DFT results

[PBEsol] ordered As₂Te₁.₅Se₁.₅, sheet: alloy formation energy referenced to the corresponding As₂Se₃ and As₂Te₃ sheets = 6.820 meV atom⁻¹